Q: What does PET-OMAD-S+D3(BJ) (machine-learned potential) give for C₆H₁₀S₂ in P2₁/c, #14 (+0.75% biaxial strain in the (001) plane)?
A: The strain-induced change in total energy is 0.067 meV per atom and the average of the two in-plane principal stresses (tension taken as positive) is 0.125 GPa.

Task: estimate the LDA result for Ruddlesden-Popper Ba₂ZrO₄ (+4.5% shear strain between [001] and [100]).
Answer: strain-induced change in total energy 4.998 meV per atom and shearing stress 2.190 GPa

Q: What does MACE-MPA-0 (machine-learned potential) give for Fe₅PtCoNi₃ in P4mm, #99 (+1.6% biaxial strain in the (001) plane, other dimensions held)?
A: The strain-induced change in total energy is 6.375 meV per atom and the average of the two in-plane principal stresses (tension taken as positive) is 5.121 GPa.

Task: estimate the PET-OMat-S (machine-learned potential) result for Zr₂PtNiSi₄ in Pm, #6 (+3% biaxial strain in the (100) plane, other dimensions held).
Answer: strain-induced change in total energy 24.43 meV per atom and average of the two in-plane principal stresses (tension taken as positive) 7.527 GPa

Q: What does r²SCAN give for In₂Al₂NAs₃ in Amm2, #38 (+4.5% shear strain between [100] and [001])?
A: The strain-induced change in total energy is 5.735 meV per atom and the shearing stress is 1.895 GPa.

Q: What does PET-OMat-S+D3(BJ) (machine-learned potential) give for InGa₇Te₂Se₆ in P3m1, #156 (+1.6% biaxial strain in the (0001) plane)?
A: The strain-induced change in total energy is 3.757 meV per atom and the average of the two in-plane principal stresses (tension taken as positive) is 1.389 GPa.

Q: What does PET-OMat-S (machine-learned potential) give for GdCdAsO in P4/nmm, #129 (-0.8% biaxial strain in the (001) plane)?
A: The strain-induced change in total energy is 1.035 meV per atom and the average of the two in-plane principal stresses (tension taken as positive) is -1.113 GPa.

Task: estimate the SevenNet-l3i5 (machine-learned potential) result for Sc₄P₂SbAsO₁₆ in Immm, #71 (+2.4% uniaxial strain along [010]).
Answer: strain-induced change in total energy 5.754 meV per atom and applied uniaxial stress (σ > 0 for tension) 6.871 GPa

Q: What does SevenNet-0 (machine-learned potential) give for PtAuO₂ in P2/m, #10 (-3% uniaxial strain along [001])?
A: The strain-induced change in total energy is 3.706 meV per atom and the applied uniaxial stress (σ > 0 for tension) is -2.491 GPa.

Q: What does MACE-MPA-0 (machine-learned potential) give for ZrWN₂ in P6̄, #174 (-2% biaxial strain in the (0001) plane)?
A: The strain-induced change in total energy is 11.85 meV per atom and the average of the two in-plane principal stresses (tension taken as positive) is -8.708 GPa.

Q: What does MACE-MPA-0+D3(BJ) (machine-learned potential) give for CH4N2Se in P-421m (+3% biaxial strain in the (001) plane)?
A: The strain-induced change in total energy is 1.518 meV per atom and the average of the two in-plane principal stresses (tension taken as positive) is 0.482 GPa.

Q: What does r²SCAN give for Si₅C₂Sn₃ in Cm, #8 (-1% uniaxial strain along [010]) (remark: doubtful)?
A: The strain-induced change in total energy is 0.873 meV per atom.

Q: What does r2SCAN-L give for RuAsSe in P2₁, #4 (+3% biaxial strain in the (001) plane)?
A: The strain-induced change in total energy is 28.61 meV per atom and the average of the two in-plane principal stresses (tension taken as positive) is 8.164 GPa.

Q: What does GGA-PBEsol give for Mg₃Ni₂PdGa₃ in P6̄, #174 (+2% uniaxial strain along [11-20], other dimensions held) (remark: doubtful)?
A: The strain-induced change in total energy is 2.815 meV per atom.

Task: estimate the PET-MAD-S 1.6 (machine-learned potential) result for Si in Ia-3 (+2.4% uniaxial strain along [001]).
Answer: strain-induced change in total energy 4.995 meV per atom and applied uniaxial stress (σ > 0 for tension) 3.657 GPa

Q: What does PET-OMat-S (machine-learned potential) give for CaScAl₆ in P4/mmm, #123 (-1.5% biaxial strain in the (001) plane)?
A: The strain-induced change in total energy is 4.071 meV per atom and the average of the two in-plane principal stresses (tension taken as positive) is -2.449 GPa.